Simulation summary

- amorphous InGaZnO_x (In/Ga/Zn molar ratio 1/1/4), Zn atom (neighbours O at 2.02, 2.03, 2.03 and 2.07 Å; nearest metal Zn at 2.88 Å; 1.96 Å from the defect) at an O vacancy (charge +1; the missing O was bonded to 1 Ga and 2 Zn; nearest metals Ga at 1.8 Å, Zn at 2.0 Å, Zn at 2.3 Å, Zn at 3.1 Å and Zn at 3.1 Å): HSE06 on r²SCAN geometries (remark: not checked against measurements; a learned potential made the glass; the isotropic part lacks core polarization; this form is never the stable one in HSE06) isotropic ⁶⁷Zn hyperfine coupling constant 25.4 MHz, ⁶⁷Zn hyperfine coupling Axx (smallest-magnitude principal value) 20.8 MHz, ⁶⁷Zn HFC tensor principal value of intermediate magnitude 24.0 MHz, ⁶⁷Zn hyperfine principal value (largest in magnitude) 31.4 MHz
- freestanding (100)-oriented tetragonal ZrO2 (P42/nmc) thin film with a thickness of 8 cation layers, indexed with a = 3.6 Å, b = 3.6 Å, c = 5.2 Å, coverage of 3 HF per 37 Å² on each surface: r²SCAN on r²SCAN+rVV10 geometries (remark: not checked against measurements; it may have no barrier to the lower form; sensitive to the arrangement of H; only metastable) absolute value of the vacuum-level discontinuity across the film 0.33 eV
- the gas-phase ion-pair formation e⁻ + InF2I → InF2⁺ + I⁻ + e⁻: r²SCAN-D4//ωB97X-D3(BJ) (remark: not checked against measurements) 0 K thermochemical limit for the reaction 8.62 eV
- amorphous Ta2O5 with 4.7×10¹⁴ OH/cm², reaction O-[C3H9Si]* + MoO2Cl2 → O-MoOCl2(O[C3H9Si])* at a full inhibitor layer of (dimethylamino)trimethylsilane (bound by SiMe3(NMe2) + H* → SiC3H9* + C2H7N; 3.9 per nm²), lateral cell area 1.27 nm², under 10 Pa of gas: transition-state theory on optB88-vdW//r²SCAN+rVV10 (remark: not checked against measurements; one patch of a glass that a learned potential made; the product can fall back, so it assumes a further step that takes 1 s; the slab has a lower form; with estimated vibrations) base-10 logarithm of the per-site net rate in s⁻¹ at 250 °C, assuming no competing reactions -20.3, base-10 logarithm of the per-site net rate in s⁻¹ at 400 °C, assuming no competing reactions -17.6, base-10 logarithm of the per-site net rate in s⁻¹ at 550 °C, assuming no competing reactions -17.1
- gas-phase dissociative ionization e⁻ + TiCpBr → TiBr + Cp⁺ + 2 e⁻: CCSD(T)//ωB97X-D3(BJ) (remark: not checked against measurements) 0 K thermochemical limit for the reaction 13.31 eV
- wurtzite BeO with Mg on 8.33% of the cation sites, stress-free, one quasi-random Be44Mg4O48 cell: HSE06 (remark: not checked against measurements) open-circuit LA velocity along c, vL^D 11.79 km/s
- single interstitial Li atom in a-Al2SiO5, EF − E_VBM = Eg/2: r²SCAN+rVV10 on r²SCAN geometries (remark: not checked against measurements; a learned potential made the glass) minimum-energy charge state q 1 e
- α-Ga2O3, P_Ga defect, electrically neutral: PBEsol nearest-neighbor P–O distance (3 O atoms) 1.72 Å, longitudinal force constant ΦL(P–O) for the 3 O atoms nearest to P 7.0 eV/Å², distance from P to each of its 4th through 6th closest O neighbors 2.47 Å, bond-stretching force constant k between P and its 4th through 6th closest O atoms 0.8 eV/Å²